tetragonal Sc₄Mo₄Sn₃Ge (space group I4mm), with the lattice vectors of Sc₄Nb₄Sn₃Ge; PBEsol; min. optical phonon freq. at Γ (imag. as negative) -79.46 cm-1
AlCu (space group P6/mmm), -1.2% uniaxial strain along [1-100]; HSEsol; min. optical phonon freq. at Γ (imag. as negative) 63.58 cm-1
rhombohedral ZnB₂GeO₆ (space group R3̄); SevenNet-0 (machine-learned potential); min. optical phonon freq. at Γ (imag. as negative) 147.9 cm-1
triclinic TaVSe₅ (space group P1̄); PET-MAD-S 1.6 (machine-learned potential); min. optical phonon freq. at Γ (imag. as negative) 40.96 cm-1